Q: What does DFT (r2SCAN) give for Zn3WN4 [I-42m, tetragonal] (at 300 K)?
A: The 50% thermal conductivity accumulation frequency is 68 cm^-1 and the 90% thermal conductivity accumulation frequency is 147 cm^-1.